Simulation summary

Calculations on the short-circuited Rh/o-Hf₀.₅Zr₀.₅O₂/Rh heterostructure (polar Pca2_1 phase, all layers (111)-oriented) (6 cation planes thick, ordered alloy, fcc Rh strained to fit the film, abrupt single-domain model, polarization counted from cubic fluorite, with 1/2 O removed for each outermost cation at its top interface, polarized toward the top interface) with TASK on r²SCAN+rVV10 geometries (remark: the same calculation in HSE06 missed its lab check) yield an electron barrier (interface that the polarization points away from) of 2.38 eV, an electron barrier (interface that the polarization points toward) of 2.24 eV, a hole barrier (interface that the polarization points away from) of 2.94 eV and a hole barrier (interface that the polarization points toward) of 3.09 eV.
With r²SCAN, we obtain for intergranular diffusion of Sb along the Σ5 (210)[001] symmetrical tilt boundary in fcc Ir (remark: this method missed its lab check) a migration barrier of the pair of substitutional Sb and a vacancy on Ir sites (along [001]) of 2.30 eV, a migration barrier of the pair of substitutional Sb and a vacancy on Ir sites (along [1-20]) of 2.65 eV, a migration barrier of the Sb interstitial or interstitialcy (along [001]) of 1.20 eV and a migration barrier of the Sb interstitial or interstitialcy (along [1-20]) of 2.06 eV.
Calculations on Sn on Zn's site in MgZnO2 (space group Pmc21) (an ordered alloy) with r²SCAN with HSE06 band edges (remark: an unsure finite-size correction; such peaks were too low in GaN) yield an emission peak if radiative (hole capture at charge +1) of 1.92 eV.
With optB88-vdW//rev-vdW-DF2, we obtain for H abstraction from CH₃OH* forming CH₃O* and H* on Ru(0001) functionalized with 2.5 acac per nm² (1.59 nm² cell, acac: acetylacetonate) (remark: the same calculation in rev-vdW-DF2 missed its lab check on clean surfaces' barriers; any barrier to entering the layer is left out) an energy of the transition state relative to the gas-phase reactant of -0.11 eV.
With HSE, we obtain for O vacancy with 2 added H atoms near the amorphous HfO₂/amorphous Al₂O₃ interface (0.1 Å deep in a-Al₂O₃, measured from interface 1) (remark: one site in one model; a lower structure may be missing; the passivant doesn't stay bonded at the defect; includes a wider rearrangement of the stack; not checked against measurements) a binding energy (positive if bound) relative to 2 separate atoms of interstitial H 4.6 Å into the amorphous Al2O3 (Fermi level at the VBM of amorphous HfO2) of 0.45 eV.
With ωB97X-D3(BJ), we obtain for the prereaction complex for gas-phase formation of Si(CH₃)(OH)₃ and CH₄ from Si(CH₃)₂(OH)₂ and H₂O by protonolysis (spin singlet) a H-C distance (bond that the reaction forms) of 3.36 Å and a H-C Mayer bond order (bond that the reaction forms) of 0.00.
Calculations on a surface O atom (bonded to 2 Ta, and to Ta of the adsorbate; 1.8 Å below the adsorbate-free surface's top heavy atom) beside the adsorbed product of the step O-H* + Ta(NMe2)5 → O-Ta(NMe2)4* + HNMe2 on a-Ta₂O₅ (4.7 OH/nm²) (surface concentration Γ = 0.79 nm⁻²) with r²SCAN on r²SCAN+rVV10 geometries (remark: one small patch, and a learned potential made the glass; the surface is metastable, as it has a lower form; the product may have lower forms) yield a Bader charge of O (ground state) of -1.26 e and a Bader charge of O (with the core hole, counting its charge) of -0.79 e.
With r²SCAN ΔSCF on r²SCAN+rVV10 geometries, we obtain for a C atom (in C5H5MgO3; bonded to H and 2 C; C-C 1.34 to 1.49 Å) of the adsorbed product of the step O-Mg(C5H5)* + O3 → O-Mg(C5H5O3)* (earlier: MgCp2 binds at O-H and loses Cp as CpH) on hydroxylated α-cristobalite SiO₂(101) (single silanols, 4.9 OH/nm²) (surface concentration Γ = 0.61 nm⁻²) (remark: not checked against measurements; the product may have lower forms) a core-level C 1s binding-energy shift (relative to C bonded to H, 2 C and Mg in gaseous MgCp2) of -1.39 eV, an initial-state part of the C 1s shift (relative to C bonded to H, 2 C and Mg in gaseous MgCp2) of -0.70 eV and a final-state (screening) part of the C 1s shift (relative to C bonded to H, 2 C and Mg in gaseous MgCp2) of -0.69 eV.
With r²SCAN on HSE06 geometries, we obtain for a F-on-O substitution complexed with a Mg-on-Ti substitution in anatase TiO₂ (charge 0, spin 1/2, about C2v symmetry, nucleus: F with 1 Mg at 2.08 Å and 2 Ti at 2.08 Å, part of the defect, 4.25 Å from the atom with the most spin) (remark: this charge is never the stable one) a net spin on the atom (in its Voronoi cell) of 0.000 electrons.
With HSE06 ΔSCF on r²SCAN+rVV10 geometries, we obtain for an F atom (bonded to Si of the surface; F-surface Si 1.64 Å) of reacted XeF2 (split into Xe (with no bond to the surface) and 2 × F (on Si)) on Si(111), with one Cl on each top Si atom (coverage 0.87 per nm²) (remark: its lab check passed, but had no case like this; other products may be lower) a core-level F 1s binding energy (from the vacuum level of the adsorbate-free surface, calibrated to one measured line) of 691.54 eV.
With r²SCAN, we obtain for W at the coincidence interface of Rh(111) with Ta-terminated WC-type TaN(0001) (one solute atom per 1.00 nm², matched at 16:13 surface cells, rotated by 13.9°, TaN strained by 1.5% and 1.5%) (remark: not checked against measurements; an idealized interface, with no sites tried inside the TaN; the host has moments that may be an artifact; the conductor would break within itself first) a free-surface segregation energy from a substitutional site in bulk Rh (negative if bound) (solute on the TaN fracture surface) of 2.67 eV.
Calculations on Ni solute atom at the Σ3 (112) symmetric tilt grain boundary about [11̄0] in fcc Al (A = 0.78 nm² per solute) with r²SCAN (remark: only its sign was checked against measurements; may depend on the cell's size) yield a Rice-Wang change in the work of separation per solute atom (negative if embrittling) (solute left where the cleavage finds it) of 1.04 eV and a change in the work of separation per area (solute left where the cleavage finds it) of 0.21 J/m².
With ωB97M-V//ωB97X-D3(BJ), we obtain for the gas-phase dissociative electron attachment e⁻ + BMe3(thf) → BMe2(thf)⁻ (as loosely held pieces) + CH3 (thf: tetrahydrofuran) (remark: not checked against measurements) a thermochemical threshold energy at 0 K of 4.40 eV.
With transition-state theory on r²SCAN+rVV10, we obtain for the reaction Ti(NMe2)4 → Ti(NMe2)3* + NMe2* (dissociative adsorption) on W(110) with an ordered (2×1) O adlayer in triply coordinated sites at θ = 1/2 (surface cell area 1.13 nm²) (remark: this method missed its lab check on barriers) a log10 of the rate constant of crossing the barrier in s⁻¹ (from the adsorbed state, 100 °C) of 11.6, a log10 of the rate constant of crossing the barrier in s⁻¹ (from the adsorbed state, 200 °C) of 11.9, a log10 of the rate constant of crossing the barrier in s⁻¹ (from the adsorbed state, 300 °C) of 12.1 and a log10 of the rate constant of crossing the barrier in s⁻¹ (from the adsorbed state, 400 °C) of 12.2.
Calculations on gaseous InMe2(OPh) (name: dimethyl(phenoxo)indium) with G0W0@ωB97X-D3(BJ)//ωB97X-D3(BJ) (remark: not checked against measurements) yield a binding energy of occupied level 14 (counted from the highest, with levels of like energy grouped) of 18.7 eV, a binding energy of occupied level 15 (counted from the highest, with levels of like energy grouped) of 19.3 eV, a binding energy of occupied level 16 (counted from the highest, with levels of like energy grouped) of 21.9 eV, a binding energy of occupied level 17 (counted from the highest, with levels of like energy grouped) of 22.0 eV, a binding energy of occupied level 18 (counted from the highest, with levels of like energy grouped) of 22.5 eV and a binding energy of occupied level 19 (counted from the highest, with levels of like energy grouped) of 23.1 eV.
With HSE, we obtain for a F-on-O substitution complexed with a Hf-on-Ge substitution in quartz-type GeO₂ (charge 0, spin 1/2, about C1 symmetry, nucleus: O with 2 Ge at 1.74 to 1.77 Å, 1.77 Å from the atom with the most spin, the lower in isotropic coupling's size of 2 such) (remark: this charge is never the stable one) a net p spin on the atom (in its PAW sphere) of 0.049 electrons.